Simulation summary

gas-phase reaction HCOOH → CO2 + H2 by transition-state theory on PBE0-D3(BJ) with Lindemann falloff (remark: the same calculation in ωB97M-V missed its lab check on main-group rates) → log10 k (s⁻¹) at 300 °C in 100 Pa N₂ -12.8